{"compound": "InGaAlBP4", "space_group": "I-4", "method": "r²SCAN", "lattice parameter a [Å]": 5.352, "c [Å]": 10.62, "ρ_calc [g/cm3]": 3.779, "average nearest-neighbor distance [Å]": 2.177}
{"compound": "YAg4Zn2", "space_group": "I4/mmm", "method": "PET-OMat-S (machine-learned potential)", "shear modulus (VRH average) [GPa]": 17.17, "Hill Young's modulus EH [GPa]": 48.25, "elastic stiffness constant C11 [GPa]": 106.2, "elastic stiffness constant C12 [GPa]": 89.74, "elastic stiffness constant C13 [GPa]": 53.07, "elastic stiffness constant C33 [GPa]": 154.7}